First-principles data

Compound	Symmetry	Method	Color coordinate L*	a*	CIELAB b*	Colour coordinate C* (CIELAB)
Sc2SnZn2	P4/mbm	r2SCAN	76	2	1	2
Hf2AlSi	Amm2	r2SCAN	74	-1	1	1
Si4Ti2V3	P2_1/c	r2SCAN	75	1	4	4
GeIr2LaSn	P4/nmm	r2SCAN	74	5	2	5
Ba3Pt2Sb4	C2/m	r2SCAN+rVV10	70	0.00	0.00	1
HfNiPdAl	P63mc	r2SCAN	69	0.00	-8	8
Ga3Ni	Cmcm	r2SCAN	85	0.00	1	1
quaternary Heusler CoMnNiSn	F-43m	r2SCAN	73	6	8	10
Ba2ZnGe3	P63/mmc	r2SCAN	72	3	-1	4
InSc6Zn5	Immm	r2SCAN	76	2	3	3
MgPd9Sn2	P4/mmm	r2SCAN	84	-1	2	2
GeSiV6	Pm-3	r2SCAN	81	1	1	1